Computed values

Within HSE06, Tl₂PdF₅ [P4/mmm] is found to have a theoretical band gap of 2.72 eV.
RbAgHfSeS₂ [P2₁/m] was studied in r2SCAN+rVV10, where its average atomic basin volume of rubidium from Bader analysis equals 27.1 Å^3, its average atomic basin volume of silver from Bader analysis equals 18.7 Å^3, its average atomic basin volume of hafnium from Bader analysis equals 12.7 Å^3, its average atomic basin volume of selenium from Bader analysis equals 32.6 Å^3 and its average atomic basin volume of sulfur from Bader analysis equals 28.0 Å^3.